compound; symmetry; method; result
TlHgBr3; P4/mmm; r2SCAN+rVV10; magnetic moment 0.0 μB per atom
MoTc2Si; Fm-3m; r²SCAN; formation enthalpy -0.3 eV/atom
Zr₃Ta₂C₅; #166; r²SCAN; "crystallographic density Dx 9.47 g/cc; energy relative to the most stable decomposition products 6 meV per atom; cohesive energy 8.02 eV/atom; electronic DOS g(EF) 0.24 per eV per atom"
SiI2; P-3m1; r2SCAN+rVV10, averaged at 300 K; mean hole effective mass mh* 0.97 m_e